- gallium(III) nitride (GaN), sulfur substitutional on nitrogen neighboring a fluorine substitutional on nitrogen (SN–FN), charge +1, atom: S with 4 Ga at 2.26 to 2.38 Å, part of the defect: r²SCAN ground-state Bader charge of S -1.01 e
- 2H-molybdenum disulphide, titanium substitutional on molybdenum neighboring a fluorine substitutional on sulfur (TiMo–FS), 2H polytype, at the measured lattice, charge -1, atom: S with 1 Ti at 2.39 Å and 2 Mo at 2.41 to 2.42 Å, 2.4 Å from the defect: r²SCAN ground-state Bader charge of S -0.74 e, change in S Bader charge relative to the perfect crystal -0.11 e